Simulation summary

* dissociation of adsorbed Si2H6 into 2 adsorbed SiH3 on the Si-terminated NbSi2(10-12) surface precovered with 13.7 Si per nm², slab area 1.53 × 10⁻¹⁴ cm² per cell: rev-vdW-DF2 (remark: this method missed its lab check on clean surfaces' barriers; the layer has a lower arrangement that the search missed) activation barrier from the adsorbed reactant 0.96 eV, reverse activation barrier from the separately adsorbed products 1.96 eV, energy of the transition state relative to the gas-phase reactant 0.51 eV
* Ti2N [P42/mnm], (100) surface, anti-rutile-type structure, 19.7 Å slab, with a stepped cut in a cell of 3.02 × 9.87 Å, on one of the slab's two faces, for the N atom 1.48 Å below the outermost atom: r2SCAN meta-GGA (remark: r2SCAN probably overstates the clean faces' magnetism) Bader charge -2.07 e, shortest N-Ti distance 2.024 Å, atomic magnetic moment 0.02 μB
* monoclinic HfO2 [P21/c], W on Hf's site next to a vacancy of O, charge -1, spin 3/2, on the O site with 3 Hf at a mean 2.08 Å, about C1 symmetry, nucleus: W with 5 O at 2.02 to 2.68 Å, part of the defect and with the most spin: HSE06 hybrid DFT (remark: transition-metal guests' couplings missed their lab check; much of the isotropic part may be the PAW potential's error; the PAW potential made test molecules' isotropic parts too large; the orbital term is left out, and may be large; the isotropic part lacks core polarization; in a test radical the isotropic part was over 25% off the all-electron value) isotropic ¹⁸³W hyperfine coupling a -92.3 MHz
* Si2CN4 [Aea2], interstitial Fe: HSE06 hybrid DFT (remark: a lower state may be missing; less sure for a partly filled d or f shell; the carriers may be the host's own; a charge may not be stable; the host's gap may be too narrow; this method missed its lab check) transition level above valence band (-1/-2) 4.62 eV, transition level below conduction band (-1/-2) 1.16 eV
* monoclinic zirconia, C interstitial, spin magnetic moments of 1 and 0 μB in charge states -1 and -2, respectively, metastable in charge state -1: HSE06 hybrid DFT (remark: one charge is never the lowest (negative U); the host also self-traps holes; from an extrapolated curve; such barriers missed their lab check, and real ones can be far lower) classical capture barrier from the configuration-coordinate curves (hole capture at charge -2) 1.30 eV
* polar orthorhombic (Pca21) Hf0.5Zr0.5O2 with Ga on 6.25% of the cation sites and P on 6.25% of the cation sites, stress-free, one quasi-random Hf14Zr14Ga2P2O64 cell, single domain, axis 1 the long one and 3 along the polarization as counted from fluorite: r2SCAN+rVV10 (remark: not checked against measurements) elastic constant C44 78 GPa, elastic constant C55 70 GPa, elastic constant C66 86 GPa
* hydroxylated wurtzite ZnO(0001), with 5.6 bridging OH per nm², O atom (bonded to C, and to Zn of the surface; accepting an H bond from O; one of 2 alike) of intact adsorbed CO2, coverage 0.92 per nm²: r2SCAN+rVV10 (remark: the slab has an unscreened polarization field; a bond of the surface opens) bond length O-C 1.28 Å, bond length O-Zn (to the surface) 2.01 Å, hydrogen-bond length from H to its acceptor (accepted from O) 2.10 Å, height above the adsorbate-free surface's top heavy atom 0.6 Å
* gaseous GeMeBr3, name: tribromo(methyl)germane: binary-encounter-Bethe (BEB) theory on G0W0 levels//ωB97X-D3(BJ) (remark: not checked against measurements) total electron-impact ionization cross section at 100 eV 17.7 Å², total electron-impact ionization cross section at 200 eV 13.2 Å², total electron-impact ionization cross section at 500 eV 7.37 Å², total electron-impact ionization cross section at 1000 eV 4.37 Å²
* Ru_2 cluster on α-cristobalite SiO2(101) functionalized with Cl at 4.9 per nm², no chemical reaction with the support: rev-vdW-DF2 (remark: the same calculation in r2SCAN+rVV10 missed its lab check; rests on an intact structure that is metastable against reacting with the surface; the flat form may be barely stable, or a saddle; its magnetic state differs between methods) energy of the heaped or upright form less the flat-lying form 0.10 eV
* amorphous In-Ga-Zn oxide (In:Ga:Zn = 2:1:2), In atom (with a share of the trapped electrons; neighbours O at 2.21, 2.22, 2.34 and 2.64 Å; nearest metal Ga at 3.09 Å; 1.89 Å from the defect) at an O vacancy (charge 0; the missing O was bonded to 2 In and 1 Zn; nearest metals In at 1.9 Å, Zn at 2.3 Å, Zn at 2.6 Å, In at 2.7 Å and Zn at 3.2 Å): HSE06 on r2SCAN geometries (remark: such values missed their lab check, which had only other elements; a learned potential made the glass; it may ionize in a larger cell) quadrupole coupling C_Q of ¹¹⁵In -211 MHz, field-gradient asymmetry η 0.31
* O vacancy near the interface between amorphous Al2O3 and monolayer MoS2, Al2O3 on top, d = 2.8 Å from interface 2 into a-Al2O3, local coordination 3 × Al: HSE06+D3(BJ) (remark: one site in one model; one charge is only metastable; includes a wider rearrangement of the stack; this method missed its lab check) transition level above valence band of monolayer MoS2 (+1/0) 2.48 eV, transition level below conduction band of monolayer MoS2 (+1/0) -0.36 eV, transition level above valence band of amorphous Al2O3 (+1/0) 3.48 eV, transition level below conduction band of amorphous Al2O3 (+1/0) 1.96 eV
* Si(100)-(2×1), with one OH and one H on each dimer, and every OH on the same side of the row, S atom (in O2S; bonded to 2 O) of reacted SO2 (inserted into a surface Si-Si bond), coverage 0.85 per nm²: HSE06 ΔSCF on r2SCAN+rVV10 geometries (remark: its lab check passed, but had no case like this; the surface is metastable, as it has a lower form; other products may be lower; less sure, as electrons probably drifted into a level that the hole pulls down) core-level S 2p3/2 binding energy (from the vacuum level of the adsorbate-free surface, calibrated to one measured line) 169.50 eV
* the gas-phase ligand exchange SiF2(CH3)2 + Al(CH3)3 → SiF(CH3)3 + Al(CH3)2F: transition-state theory with Eckart tunneling on r2SCAN-D4//ωB97X-D3(BJ) (remark: not checked against measurements) log10 of the rate constant in cm³ molecule⁻¹ s⁻¹ (100 °C, high-pressure limit) -23.0, log10 of the rate constant in cm³ molecule⁻¹ s⁻¹ (200 °C, high-pressure limit) -21.4, log10 of the rate constant in cm³ molecule⁻¹ s⁻¹ (300 °C, high-pressure limit) -20.3, log10 of the rate constant in cm³ molecule⁻¹ s⁻¹ (400 °C, high-pressure limit) -19.5
* indium gallium oxide (amorphous, 3 In per 1 Ga), O atom (bonded to 4 In; 2.48 Å from the defect) at an O vacancy (charge +2; the missing O was bonded to 4 In; nearest metals In at 2.2 Å, In at 2.4 Å, In at 2.7 Å, In at 2.7 Å and In at 3.3 Å): HSE06 on r2SCAN geometries (remark: such values missed their lab check; a learned potential made the glass; includes a lasting rearrangement of the glass) quadrupole coupling C_Q of ¹⁷O 1.62 MHz
* reaction Mo(CH2CHCH2)Cp(CO)2* → Mo(CH2CHCH2)Cp(CO)* + CO* on Mo(110) precovered with 9.1 CO per nm², slab area 1.75 × 10⁻¹⁴ cm² per cell: optB88-vdW//rev-vdW-DF2 (remark: the same calculation in rev-vdW-DF2 missed its lab check on clean surfaces' barriers; any barrier to entering the layer is left out) energy of the transition state relative to the gas-phase reactant -1.07 eV
* adsorbed Au monomer on compressively strained Cu(100) (1.5%, biaxial): transition-state theory on r2SCAN+rVV10 (remark: not checked against measurements; the prefactor is assumed, and may be tenfold off) rate per path of exchange with a surface atom (25 °C) 1.5e-06 s⁻¹, rate per path of exchange with a surface atom (100 °C) 0.0066 s⁻¹, rate per path of exchange with a surface atom (250 °C) 93 s⁻¹, rate per path of exchange with a surface atom (400 °C) 19000 s⁻¹